DFT results

| formula | space group | theory | result | experiment |
|---|---|---|---|---|
| 2H beta-gallium monoselenide | - | r²SCAN+rVV10 | ΔH_f -0.67 eV atom⁻¹ | GaSe (phase not stated): formation enthalpy -35 kcal/mol (298 K, combustion calorimetry) |
| Ti9SnO20 | C2/m | r2SCAN | ΔH_f -3.16 eV atom⁻¹ | - |
| HfTiN | Cmmm | r2SCAN | ΔH_f -1.39 eV atom⁻¹ | - |
| Ag₄Bi₂O₅ | Pnna | HSE06 | calculated E_g^dir 3.01 eV; crystal density 8.03 g/cm³; energy relative to competing phases 10 meV/atom | - |